Q: What does HSE give for SnSi3Ge3C (Cm)?
A: The atomic volume is 20 A^3/atom.

Task: estimate the PBEsol+DMFT result for ordered TiSi$_{0.75}$Ge$_{0.25}$ (C2/m, monoclinic).
Answer: max. long-lived d moment (PM state) 0.126 μ_B, largest instantaneous d-electron local moment 1.615 μ_B and quasi-particle mass in units of the bare band mass 1.143

Task: estimate the MACE-MPA-0+D3(BJ) (machine-learned potential) result for Sr4NBiO (I4mm).
Answer: atomic volume 27 A^3/atom

Q: What does SevenNet-0 (machine-learned potential) give for TiPtNi$_{2}$ (Cmcm, orthorhombic)?
A: The softest optical mode frequency at q = 0 (negative if unstable) is 72.05 cm^-1.

Task: estimate the HSE result for LaSeO$_{3}$H (P2$_{1}$/m, monoclinic).
Answer: mean distance d$_{avg}$ of the 2 nearest atoms from the H site 2.344 angstrom

Task: estimate the PBEsol+SOC result for AuRhO2 (P63/mmc) (remark: doubtful: the gap is so narrow that the bands may be inverted).
Answer: electron effective mass m* 0.56 mₑ

Q: What does HSE give for ordered Mg$_{0.25}$Zn$_{0.75}$Te$_{0.25}$Se$_{0.75}$ (Pm, monoclinic) (constrained to the CdZn$_{3}$TeSe$_{3}$ lattice)?
A: The theoretical bandgap energy is 2.0 eV.

Task: estimate the r²SCAN result for Ti$_{2}$NSb (R3m, rhombohedral).
Answer: ab-plane electron-phonon resistivity at 300 K 20.52 μΩ·cm, phonon resistivity ρ$_{ph}$ parallel to c at T = 300 K 28.07 μΩ·cm, electron-phonon coupling constant λ 0.457 and electronic mean free path at T = 300 K 5.809 nm

Q: What does r²SCAN give for pyrochlore lutetium stannate (remark: without LO-TO splitting)?
A: The highest optical phonon frequency at Γ is 764 cm^-1.

Task: estimate the GW (G0W0 from PBE) result for NaCl-type lithium hydride.
Answer: theoretical bandgap energy 4.8 eV

Task: estimate the PET-OMat-S (machine-learned potential) result for NbV2Si (Ama2).
Answer: atomic volume 14 A^3/atom

Task: estimate the SG4 result for AlGa$_{2}$PAs$_{2}$ (I$\bar{4}$m2, tetragonal) (uniaxially strained by +2% along [100]) (remark: doubtful).
Answer: mean electronic dielectric constant ε$_{∞}$ 11.53 and long-wavelength refractive index n$_{∞}$ averaged over polarisation directions 3.395

Task: estimate the GGA-PBEsol result for AuInSb (P3m1, trigonal) (remark: without LO-TO splitting).
Answer: highest optical phonon frequency at Γ 125 cm^-1

Q: What does HSE give for HfNbSnC (P-3m1)?
A: The atomic volume is 16 A^3/atom.

Q: What does r²SCAN+D3(BJ)-ATM give for Br1 I1 O1 Rb4 (I4mm, No. 107) (remark: doubtful)?
A: The static relative permittivity is 8.

Task: estimate the SCAN+rVV10 result for NbNi$_{6}$Si (P$\bar{6}$m2, hexagonal) (constrained to the NbNi$_{6}$Ga lattice).
Answer: theoretical bandgap energy 0.0 eV